Simulation summary

Nd2TiO5 [Pnma], (110) surface / r²SCAN / surface energy: 0.95 J/m2
(100) tetragonal YMn4Ga4Al4 surface [I4/mmm, tetragonal] / r²SCAN / surface energy: 1.31 J/m2
Cu2Ta4O11 [C2/c], (110) surface / r²SCAN / surface energy: 1.19 J/m2
(211) cubic AgCd7 surface [Fm-3m, cubic] / r²SCAN / surface energy: 0.50 J/m2